Computed values

Dy8CP6 (Fm-3m, #225) / DFT-r2SCAN / mean linear thermal expansion coefficient at 300 K within the full quasi-harmonic approximation (r2SCAN) 8.4 10⁻⁶/K / degree of cancellation of the positive thermal expansivity contribution by negative-γ phonon modes at T = 300 K (r2SCAN meta-GGA) 0.00 % / classical-limit thermal pressure coefficient (r2SCAN) 2.26 MPa/K
Be2Al2CSe2S (Pmm2, #25) / DFT-r2SCAN / bulk modulus B 100 GPa